First-principles data

1. elementary step Rh(CH2CHCH2)2* + O* → Rh(CH2CHCH2)* + CH2CHCH2O* on Rh(111): harmonic transition-state theory on optB88-vdW//rev-vdW-DF2 (remark: the same calculation in rev-vdW-DF2 missed its lab check on barriers; only an estimate, as no saddle converged) log10 of the forward rate constant in s⁻¹ at 200 °C, per site at unit coverages -2.1, log10 of the forward rate constant in s⁻¹ at 300 °C, per site at unit coverages 0.5, log10 of the forward rate constant in s⁻¹ at 400 °C, per site at unit coverages 2.4, log10 of the reverse rate constant in s⁻¹ at 300 °C, per site at unit coverages 5.6
2. surface dissociation step HCN* + * → CH* + N* on Co/Si-terminated CoSi2(110): harmonic transition-state theory on RPBE//rev-vdW-DF2 log10(kf/s⁻¹) at 200 °C 1.5, log10(kf/s⁻¹) at 300 °C 3.6, log10(kf/s⁻¹) at 400 °C 5.0, log10 of the reverse rate constant in s⁻¹ at 300 °C, per site at unit coverages 2.1, base-10 logarithm of the reactive sticking coefficient at 300 °C -7.2
3. reaction PtF3(a) → PtF2(a) + F(a) on PtSi(011), Si termination, b < a < c axis convention: harmonic transition-state theory on r2SCAN+rVV10//rev-vdW-DF2 (remark: the same calculation in rev-vdW-DF2 missed its lab check on barriers) log10(kf/s⁻¹) at 200 °C 12.5, log10(kf/s⁻¹) at 300 °C 12.6, log10(kf/s⁻¹) at 400 °C 12.6, log10 of the reverse rate constant in s⁻¹ at 300 °C, per site at unit coverages 2.0
4. dissociation of adsorbed MoOBr2 into adsorbed MoBr2 and O on Mo(111): harmonic transition-state theory on optB88-vdW//rev-vdW-DF2 (remark: the same calculation in rev-vdW-DF2 missed its lab check on barriers) log10(kf/s⁻¹) at 200 °C 7.8, log10(kf/s⁻¹) at 300 °C 8.7, log10(kf/s⁻¹) at 400 °C 9.4, log10 of the reverse rate constant in s⁻¹ at 300 °C, per site at unit coverages 8.2
5. Al(CH3CH(CH2)CH3)2* + CuCl* → Al(CH3CH(CH2)CH3)2Cl* + Cu* on the Al-terminated θ-CuAl2(001) surface: harmonic transition-state theory on r2SCAN+rVV10//rev-vdW-DF2 (remark: the same calculation in rev-vdW-DF2 missed its lab check on barriers; the saddle has no imaginary mode on a rigid slab; the surface itself rearranges) log10 of the forward rate constant in s⁻¹ at 200 °C, per site at unit coverages 8.0, log10 of the forward rate constant in s⁻¹ at 300 °C, per site at unit coverages 8.6, log10 of the forward rate constant in s⁻¹ at 400 °C, per site at unit coverages 9.1
6. elementary step CH3CH2C(O)CHCHCHCH* + O* → CH3CH2C(O)CHCHCHC* + OH* on Ru(0001): harmonic transition-state theory on rev-vdW-DF2 (remark: this method missed its lab check on barriers) log10 of the forward rate constant in s⁻¹ at 200 °C, per site at unit coverages -1.9, log10 of the forward rate constant in s⁻¹ at 300 °C, per site at unit coverages 0.8, log10 of the forward rate constant in s⁻¹ at 400 °C, per site at unit coverages 2.6, log10 of the reverse rate constant in s⁻¹ at 300 °C, per site at unit coverages 3.9
7. reaction Ru(Me-amd)2(CO)2* → Ru(Me-amd)2(CO)* + CO* on Ru/Si-terminated CsCl-type RuSi(110), Me-amd: N,N'-dimethylacetamidinate: harmonic transition-state theory on rev-vdW-DF2 (remark: this method missed its lab check on barriers; no saddle, as the path falls straight to the products) log10(kf/s⁻¹) at 200 °C 10.1, log10(kf/s⁻¹) at 300 °C 10.0, log10(kf/s⁻¹) at 400 °C 10.0, log10 of the reverse rate constant in s⁻¹ at 300 °C, per site at unit coverages -9.6, base-10 logarithm of the reactive sticking coefficient at 300 °C -1.2
8. dissociation of adsorbed AlCl3 into adsorbed AlCl2 and Cl on Cu(111): harmonic transition-state theory on rev-vdW-DF2 (remark: this method missed its lab check on barriers) log10(kf/s⁻¹) at 200 °C 10.4, log10(kf/s⁻¹) at 300 °C 10.7, log10(kf/s⁻¹) at 400 °C 11.0, log10 of the reverse rate constant in s⁻¹ at 300 °C, per site at unit coverages 11.8, base-10 logarithm of the reactive sticking coefficient at 300 °C 0.0